Q: What does rev-vdW-DF2 give for HCO on O/Ru(10-15) at an O precoverage of 8.9 atoms/nm² (1.35 nm² cell) (remark: the layer rearranges into a higher form than its reference, and a lower one may exist; the search may have missed a lower arrangement of the layer)?
A: The Bader charge on the adsorbate (net) is -0.24 e, the Δφ on adsorption is -0.02 eV and the highest harmonic vibrational frequency of the adsorbate is 2865 1/cm.

Task: estimate the r²SCAN+rVV10 result for CH4 adsorbed on β-Si3N4(0001) bearing 6.0 Si–H bonds and 6.0 NH groups per nm² (coverage 0.67 per nm², intact).
Answer: Bader charge on the adsorbate (net, positive for electron loss) 0.00 e and adsorption-induced vacuum level shift -0.07 eV

Q: What does r²SCAN+rVV10 give for ZrCl4 on the (101) surface of α-cristobalite SiO2 carrying 4.9 NH2 groups per nm² (coverage 0.61 per nm², intact) (remark: the surface is metastable, as it has a lower form)?
A: The Bader charge on the adsorbate (net, positive for electron loss) is -0.11 e and the adsorption-induced vacuum level shift is 1.13 eV.

Task: estimate the rev-vdW-DF2 result for Ir(acac)(CO)* on the Ir(100) surface (acac: acetylacetonate).
Answer: Bader charge on the adsorbate (net) -0.62 e, change in work function due to adsorption of one adsorbate per 1.86 nm² -0.47 eV and highest harmonic vibrational frequency of the adsorbate 3072 1/cm

Q: What does rev-vdW-DF2 give for CoCp(CO)2 adsorbed on Si-terminated CoSi2(111) precovered with 8.1 H per nm² (1.49 nm² cell) (remark: the layer has a lower arrangement that the search missed)?
A: The Bader charge on the adsorbate (net) is -0.93 e, the Δφ on adsorption is 0.33 eV and the highest harmonic vibrational frequency of the adsorbate is 3128 1/cm.

Task: estimate the r²SCAN+rVV10 result for SiH3(NMe2) adsorbed on Ge(111), with one H on each top Ge atom (coverage 0.80 per nm², intact).
Answer: Bader charge on the adsorbate (net, positive for electron loss) 0.01 e and adsorption-induced vacuum level shift -0.13 eV

Task: estimate the rev-vdW-DF2 result for NbBr5 adsorbed on Si-terminated NbSi2(10-12) precovered with 13.7 Si per nm² (1.53 nm² cell) (remark: the surface itself rearranges; the layer has a lower arrangement that the search missed).
Answer: Bader charge on the adsorbate (net) -1.18 e, Δφ on adsorption 0.57 eV and highest harmonic vibrational frequency of the adsorbate 248 1/cm

Task: estimate the rev-vdW-DF2 result for Ni(CH2CHCH2)Cp adsorbed on Ni/Si-terminated NiSi(111) precovered with 1.9 (Cp) per nm² (1.54 nm² cell).
Answer: Bader charge on the adsorbate (net) -0.73 e, Δφ on adsorption -0.15 eV and highest harmonic vibrational frequency of the adsorbate 3155 1/cm